We ran r2SCAN with HSE06 band edges on an oxygen vacancy defect (VO) in NASICON-type As3Hf2NaO12 (36f site, fractional coordinates 0.01, 0.19, 0.19) (remark: further charges may be stable) and found that its zero-phonon transition energy for electron capture by the q = +2 defect is 4.04 eV, its Franck–Condon shift for electron capture at charge +2 is 2.92 eV, its average phonon energy for electron capture in charge state +2 is 39 meV, its classical NMP barrier (e⁻ capture, initial charge state +2) is 0.11 eV, its photoluminescence peak energy for radiative recombination of a conduction-band electron with the defect in charge state +2 is 1.12 eV and its luminescence band width at room temperature for capture of an electron by the defect with charge +2 is 1.00 eV.